[HSE06] cuprite cuprous oxide, Zn on the Cu site adjacent to Zn on the Cu site, in its lowest form at each charge (remark: the supercell may bias an open shell's anisotropy; not checked against measurements): thermodynamic transition level ε(+1/0) relative to the valence band maximum at a hydrostatic volumetric strain of -1.5% = 0.794 eV, thermodynamic transition level ε(+1/0) relative to the valence band maximum at a hydrostatic volumetric strain of +1.5% = 0.802 eV, ε(+1/0) − E_VBM at -2% (001) biaxial strain, lowest-energy orientation = 0.748 eV, ε(+1/0) − E_VBM at +2% (001) biaxial strain, lowest-energy orientation = 0.695 eV, defect level E(+1/0) − E_v in the most stable orientation, uniaxially stressed along [110] to -1% strain = 0.776 eV, defect level E(+1/0) − E_v in the most stable orientation, uniaxially stressed along [110] to +1% strain = 0.770 eV
[rev-vdW-DF2] process that consumes W(CH3)6(g) and 3 H2(g) and evolves 6 CH4(g) per atom of solid tungsten deposited (remark: this method missed its lab check, putting depositions too far uphill): reaction energy (electronic) = -7.24 eV, Gibbs reaction energy at 200 °C, all gases at 1 bar each = -8.08 eV, Gibbs reaction energy at 300 °C, all gases at 1 bar each = -8.34 eV, Gibbs reaction energy at 400 °C, all gases at 1 bar each = -8.58 eV
[HSE06 on r2SCAN+rVV10 geometries] HfO2:Y (Pca2₁, 12.5% cation-site substitution, 3.12% of O sites vacant for charge balance), clamped to the polar phase's (001) plane at 0% biaxial strain, in its own lowest orientation, one quasi-random Hf28Y4O62 cell (remark: not checked against measurements): theoretical VBM–CBM gap (counting any defect levels) = 5.43 eV
[r²SCAN] amorphous In-Ga-Zn oxide (In:Ga:Zn = 1:4:1), Ga atom (bonded to 5 O; 3.91 Å from the defect) at an O vacancy (charge 0; the missing O was bonded to 1 In and 3 Ga; nearest metals Ga at 1.5 Å, Ga at 2.0 Å, Ga at 2.4 Å, In at 2.5 Å and Ga at 3.2 Å) (remark: such values missed their lab check; a learned potential made the glass): ⁷¹Ga quadrupole coupling C_Q (eQV_zz/h) = -15.4 MHz, quadrupole asymmetry parameter η = 0.57
[r²SCAN] amorphous Ga-Zn oxide (Ga:Zn = 1:1), Zn atom (bonded to 3 O; to 4 O without the defect; 2.41 Å from the defect) at an O vacancy holding one H (charge +1; as H on metal; the missing O was bonded to 2 Ga and 2 Zn; nearest metals Ga at 1.8 Å, Ga at 2.1 Å, Zn at 2.4 Å, Zn at 2.4 Å and Zn at 3.5 Å) (remark: such values missed their lab check; a learned potential made the glass): ⁶⁷Zn quadrupolar coupling constant C_Q = 53.5 MHz, quadrupole asymmetry parameter η = 0.55
[r²SCAN] Pt2Si (space group I4/mmm), free-standing 2.96 nm thick (101) film, 27 atomic layers, both faces Pt-terminated and cut 0.82 Å above the next Si layer, 300 K, current along [010] (remark: not checked against measurements): conductance per unit width in the ballistic limit (Fermi energy shifted by -0.2 eV) = 16.1 G₀/nm, conductance per unit width in the ballistic limit (Fermi energy shifted by -0.1 eV) = 15.4 G₀/nm, conductance per unit width in the ballistic limit (Fermi energy shifted by +0.1 eV) = 15.5 G₀/nm, conductance per unit width in the ballistic limit (Fermi energy shifted by +0.2 eV) = 15.6 G₀/nm
[ωB97M-V/SMD//B3LYP-D4 with 12 explicit outer waters] aqueous species LaBr(H2O)7²⁺, square antiprismatic, singlet (remark: a species often fell apart among outer waters): intrinsic atomic orbital charge summed over the explicit outer waters = 0.50 e
[rev-vdW-DF2] atomic Ni adsorbate on Si-terminated NiSi2(111) with a preadsorbed Si density of 15.6 per nm², 1.15 nm² cell: net Bader charge of the adsorbate = -0.34 e, ΔWF on adsorption = 0.01 eV, largest harmonic frequency of the adsorbed species = 199 1/cm
[LAK with a full core hole on r2SCAN geometries] amorphous oxide with a metal composition of In:Ga:Zn = 2:3:1, O atom (of a hydroxyl; neighbours Ga at 1.87 Å (which has 4 O), Ga at 2.26 Å (5 O), In at 2.32 Å (6 O); H at 0.993 Å; 0.99 Å from the defect) at interstitial H (charge +1; as a hydroxyl; nearest metals Zn at 2.3 Å, Zn at 2.4 Å, Ga at 2.4 Å, Ga at 2.5 Å and In at 3.0 Å) (remark: such values missed their lab check; a learned potential made the glass): O K-edge XAS onset shift vs. the same atom in the defect-free structure = 1.88 eV, shift of the intensity-weighted mean energy of the O K-edge absorption vs. the same atom with the defect absent = 1.14 eV
[r²SCAN] a-Ga2O3, Ga atom (bonded to 5 O; to 6 O without the defect; 3.78 Å from the defect) at an O vacancy (charge 0; the missing O was bonded to 4 Ga; nearest metals Ga at 2.0 Å, Ga at 2.1 Å, Ga at 2.3 Å, Ga at 2.3 Å and Ga at 3.1 Å) (remark: such values missed their lab check; a learned potential made the glass): ⁷¹Ga quadrupole coupling C_Q (eQV_zz/h) = -8.6 MHz, quadrupole asymmetry parameter η = 0.89
[PBEsol] α-cristobalite SiO2(101) with 4.9 single silanols per nm², band of the Si-O stretch of O bonded to Hf and Si (mixed with the Hf-O stretch of O bonded to Hf and Si; one mode per cell) at the reacting site before the step O-HfCl3* + H2 → O-HfHCl2* + HCl (earlier: HfCl4 binds at O-H and loses Cl as HCl), 1.6 nm² cell (remark: such values missed their lab check in r2SCAN+rVV10): harm. freq. = 1008 1/cm
[HSE06] wurtzite gallium nitride, B on the Ga site adjacent to interstitial Ga, charge 0, spin 1/2, about Cs symmetry, nucleus: N with 4 Ga at 1.94 to 1.95 Å, 3.74 Å from the atom with the most spin, mean of 2 alike: smallest-magnitude principal value of the ¹⁴N hyperfine tensor = 8.17 MHz, intermediate-magnitude principal value of the ¹⁴N hyperfine tensor = 8.19 MHz, A(¹⁴N) principal value (largest in magnitude) = 12.2 MHz, core-polarization correction to the ¹⁴N Fermi-contact hyperfine coupling = -1.13 MHz
[LDA] perovskite BaTiO3 with 1 La for Ba and 1 Li for Ba in 8 formula units, lowest arrangement found, stress-free, space group P4mm, pseudocubic axes a ≤ b ≤ c (remark: the same calculation in r2SCAN+rVV10 missed its lab check; the cell is polar, so this may be a frozen ferroelectric's response): frequency of the a-polarised soft phonon = 71 1/cm, soft-mode frequency along the b axis = 71 1/cm, frequency of the soft mode polarized along c = 80 1/cm, fractional soft-mode contribution to ε_ion along a = 0.76, fraction of the b-axis ionic permittivity due to the soft mode = 0.76, relative weight of the soft mode in the phonon part of the permittivity (E ∥ c) = 0.18
[r²SCAN] SnS-type PbS monolayer, relaxed from a polar start (remark: not checked against measurements; it has no polar well): lattice parameter in the armchair direction = 4.216 Å, zigzag-direction cell parameter = 4.217 Å, vertical centre-to-centre distance between the highest and lowest atoms = 2.87 Å, armchair component of the polar cation displacement = 0.004 Å
[RPBE on rescaled r2SCAN geometries] dititanium nitride (space group No. 136), interstitial Ar atom, most stable site, Ar taken from Ar gas (remark: not checked against measurements): dissolution energy neglecting zero-point vibrations = 8.47 eV, ΔE_sol (with r2SCAN ZPE correction) = 8.52 eV
[PBEsol ΔSCF on r2SCAN+rVV10 geometries] bare, distorted (100) surface of cubic TaN, surface N atom (bonded to 4 Ta, and to Zr of the adsorbate; 0.3 Å above the adsorbate-free surface's top heavy atom) beside intact adsorbed ZrCp(NMe2)3, coverage 0.65 per nm² (remark: its lab check passed, but had no case like this; the thin slab distorts; the surface is metastable, as it has a lower form; the slab is probably too thin, so it may be 0.4 eV off): N 1s binding energy (referenced to the Fermi level, calibrated to one measured line) = 397.97 eV, N 1s binding energy shift relative to the substrate peak = -0.67 eV
[r2SCAN+rVV10] RuO4 adsorbed on hydroxylated rutile SnO2(110), with 4.7 terminal OH and 4.7 bridging OH per nm², coverage 0.78 per nm², intact (remark: not checked against measurements; depends on the slab's thickness): ΔE_ads (negative means binding) = -0.49 eV
[PBEsol] Al3Ti (space group I4/mmm), randomly placed Ti atoms on Al sites, D022 structure, 6.2 per 100 lattice sites, or 8% of the Al sites, begun with parallel moments (remark: relaxed without spin): N(E_F) = 0.58 states/(eV atom)
[r2SCAN+rVV10 on rev-vdW-DF2 geometries] bare α-Al2O3(0001) slab, ordered monolayer of the thiol C12H23F3S (R-SH → RS* + H*, R = 12,12,12-trifluorododecyl, H* on a surface anion), 3.83 molecules per nm², 3 per cell (remark: this kind of calculation missed its lab check; such changes were mostly too negative; protons moved, so the layer isn't quite the equation's product; includes a rearrangement of the surface; a surface atom has sunk, which raises the work function, and another form may be as low): change in work function after coating, taken as the vacuum-level step with band bending neglected = 2.02 eV
[HSE06 ΔSCF on r2SCAN geometries] germanium-I, vacancy adjacent to an interstitial F atom, at the measured lattice, charge -3, atom: Ge with 1 F at 1.79 Å and 3 Ge at 2.42 to 2.43 Å, 1.8 Å from the defect (remark: such values missed their lab check; one k-point can split like atoms by about 0.3 eV): Ge 2p core-level shift relative to the perfect crystal = 0.06 eV
[HSE06] zinc-blende GaP (space group F-43m), Te on P's site next to a vacancy of Ga, in its lowest form at each charge (remark: the spin is unsure; not checked against measurements): formation energy relative to the unstrained crystal at -1.5% hydrostatic volume strain, defect charge 0 = 24 meV, formation energy relative to the unstrained crystal at +1.5% hydrostatic volume strain, defect charge 0 = -41 meV, change in defect formation energy at +2% biaxial strain in the (001) plane, most favorable orientation, charge state 0 = -145 meV, strain-induced shift in formation energy for the lowest-energy defect orientation, uniaxial stress along [110], -1% strain, q = 0 = -11 meV, strain-induced shift in formation energy for the lowest-energy defect orientation, uniaxial stress along [110], +1% strain, q = 0 = -43 meV
[r²SCAN] amorphous Ga-Zn-O with Ga:Zn = 1:2, Zn atom (bonded to 3 O; to 4 O without the defect; 2.29 Å from the defect) at an O vacancy holding one H (charge -1; as H on metal; the missing O was bonded to 4 Zn; nearest metals Zn at 1.7 Å, Zn at 2.0 Å, Zn at 2.3 Å, Zn at 2.7 Å and Zn at 3.3 Å) (remark: not checked against measurements; a learned potential made the glass; it may ionize in a larger cell; metals trap two of the electrons, and in HSE06 such forms are almost never as stable as charge +1; includes a lasting rearrangement of the glass; without the cell's charged background, about 0.2 eV higher per unit of positive charge; with the core hole its sign may differ): Zn 1s binding energy shift in the initial-state approximation, relative to the Zn mean in the pristine film = 0.89 eV, initial-state Zn 1s core-level binding energy shift relative to the same atom in the defect-free structure = 0.70 eV
[PBEsol ΔSCF on r2SCAN+rVV10 geometries] hydroxylated monoclinic HfO2(001), with 7.6 bridging OH per nm², Cl atom (in AlCl2; bonded to Al, and to Hf of the surface; accepting an H bond from O) of reacted AlCl3 (split into AlCl2 (on Hf and O) and Cl (on Hf)), coverage 0.95 per nm² (remark: its lab check passed, but had no case like this; other products may be lower): Cl 2p3/2 core-level binding energy (CLBE, from the surface's pre-adsorption vacuum level, aligned to one measured peak) = 203.92 eV
[PBEsol on HSE06 geometries] baddeleyite (zirconia), F on the O site adjacent to Nb on the Zr site, charge 0, spin 1, on the O site with 3 Zr at a mean 2.09 Å, about C1 symmetry, nucleus: Nb with 6 O at 2.09 to 2.28 Å and 1 F at 2.22 Å, part of the defect and with the most spin: Voronoi atomic spin population ρ = 1.307 electrons